{"formula": "Sb6Se2Te7", "sg": "Cm", "case": "sheet, 1 layer", "xc": "HSE06+D3", "mean NN distance [angstrom]": 2.947, "thickness excluding van der Waals radii [angstrom]": 7.331, "a [angstrom]": 4.185, "cell length b [angstrom]": 21.79}
{"formula": "PdZnF6", "sg": "R-3", "case": "(11-20) face, 5.0 Å film", "xc": "WC", "surface energy [J m⁻²]": 0.75}
{"formula": "Cd5ZnS2Te4", "sg": "P1", "case": "neutral S vacancy (next to 4 Cd), 24-atom cell", "xc": "HSE06", "mean radial displacement of the defect's first coordination shell (positive outward) [angstrom]": -0.151, "largest atomic shift in the host crystal [angstrom]": 0.880}
{"formula": "MoRuAl4", "sg": "Cmmm", "case": "(010) face, 16.9 Å film", "xc": "WC", "theoretical E_gap [eV]": 0.00}
{"formula": "La3NPSb", "sg": "P21/m", "case": "(110) face, 11.5 Å film", "xc": "HSE06", "ionization potential (IP) [eV]": 3.72}
{"formula": "HfTi4C2N3", "sg": "I4mm", "case": "(110) face, 8.6 Å film", "xc": "PBEsol", "surface energy [J m⁻²]": 1.57}
{"formula": "CaHgI2", "sg": "R-3m", "xc": "PBEsol", "remark": "doubtful: it relaxed to a cell whose proportions differ from the given one's by over 8%", "hole effective mass mh* harmonically averaged over directions [m_e]": 0.535, "arithmetic mean of the Voigt and Reuss shear moduli [GPa]": 5.06, "VRH Young's modulus [GPa]": 12.59, "elastic stiffness constant C11 [GPa]": 20.65, "elastic stiffness constant C12 [GPa]": 5.14}
{"formula": "WMoS4", "sg": "Pc", "case": "sheet, 2 layers", "xc": "LDA", "remark": "doubtful", "me* [m_e]": 0.46}
{"formula": "Ca3Pt2In3", "sg": "P-62m", "xc": "HSEsol", "average DOS within approximately ±0.2 eV of the Fermi level [states/eV per atom]": 0.461}
{"formula": "ordered Cd0.8Hg0.2Se", "sg": "R3m", "xc": "MACE-MPA-0+D3(BJ) (machine-learned potential)", "formation enthalpy [eV atom⁻¹]": -0.50}
{"formula": "ordered CuIn0.5Ga0.5SeTe", "sg": "C2", "case": "(100) face, 14.7 Å film", "xc": "SG4", "theoretical smallest direct gap [eV]": 0.865}
{"formula": "Ba4RhAu", "sg": "P4/mmm", "xc": "r²SCAN-L", "average DOS within approximately ±0.4 eV of the Fermi level [states/eV per atom]": 0.691}
{"formula": "KSr2RuO5", "sg": "Immm", "case": "(010) face, 9.1 Å film", "xc": "HSE06", "remark": "not the ground state", "average DOS within approximately ±0.2 eV of the Fermi level [states/eV per atom]": 0.110, "spin polarization near EF [%]": 38.29, "largest on-site spin moment [μB]": 1.754}
{"formula": "ordered Ag4In0.5Ga0.5SnSb2", "sg": "Fmm2", "xc": "PBEsol", "average DOS within approximately ±0.4 eV of the Fermi level [states/eV per atom]": 0.341}
{"formula": "potassium sulphite", "sg": "P-3m1", "xc": "HSE06", "theoretical widest DOS gap near the Fermi level EF [eV]": 6.402, "theoretical gap between the highest occupied and lowest unoccupied levels [eV]": 6.402}
{"formula": "RbNiC2N2Br", "sg": "I4/mmm", "case": "neutral Ni vacancy (next to 4 N), 28-atom cell", "xc": "LDA+U", "remark": "doubtful: the moment doesn't fit the electron count, so bands are partly filled on this k-mesh", "total magnetic moment per cell [μB]": 2.772, "largest on-site spin moment [μB]": 1.690}
{"formula": "HfPt4S4Se6", "sg": "Cm", "xc": "rVV10", "volume per atom [Å^3/atom]": 22.2}
{"formula": "ScIrBi", "sg": "F-43m", "xc": "PET-OMAD-S (machine-learned potential)", "B0 [GPa]": 114}
{"formula": "Ni6Zn2N", "sg": "Fm-3m", "case": "(111) face, 8.3 Å film", "xc": "PBEsol+DMFT", "maximum long-time d-shell magnetic moment in the paramagnetic phase [μB]": 0.164, "maximum equal-time d-shell moment [μB]": 1.033, "quasiparticle mass enhancement factor m*/mb": 1.655}
{"formula": "Cs2GeBr6", "sg": "Fm-3m", "case": "(110) surface, 15.1 Å film", "xc": "BLYP+D3(BJ)", "ionization potential (IP) [eV]": 5.92}
{"formula": "rhombohedral BiAlO3", "sg": "R3c", "case": "V substituting for Al, 25% V", "xc": "B3PW91", "total magnetic moment per cell [μB]": 2, "largest on-site spin moment [μB]": 1.863}
{"formula": "WNi14Ga", "sg": "P4/mmm", "case": "neutral Ni vacancy (site 3 of 5), 32-atom cell, from the pure elements", "xc": "PBEsol", "formation enthalpy [eV]": 1.97}
{"formula": "K2NiF4", "sg": "I4/mmm", "case": "(001) surface, 6.5 Å film", "xc": "r²SCAN+rVV10", "remark": "not the ground state", "surface energy [J m⁻²]": 0.30}
{"formula": "ordered In0.75Al0.25As0.5Sb0.5", "sg": "P3m1", "case": "(11-20) face, 10.9 Å film", "xc": "HSE06", "theoretical E_gap [eV]": 1.32}